HISS run on zinc-blende ZnS (F-43m), vacancy of S, net spin 1 μB at charge +1 and 0 μB at charge 0 (remark: one charge is never the lowest (negative U); one vibration describes it poorly; from an extrapolated curve; such barriers missed their lab check, and real ones can be far lower) finished: hole capture barrier Eb (classical, CCD, initial charge state q = 0) = 0.02 eV
HSE06 run on quartz (SiO2) (P3221, #154), complex of hydrogen at an interstitial site and a phosphorus-on-silicon substitution, net spin moment: 1 μB for charge -1, 0 μB for charge -2, metastable defect configuration for charge -1 (remark: one charge is never the lowest (negative U); the pair isn't bound at some charges; such barriers missed their lab check, and real ones can be far lower) finished: height of the crossing point above the initial-state minimum in the configuration coordinate diagram, electron capture at q = -1 = 0.22 eV, Marcus activation energy for electron capture by the defect in charge state -1 = 0.25 eV, Eb (Marcus), hole capture, q = -2 = 1.49 eV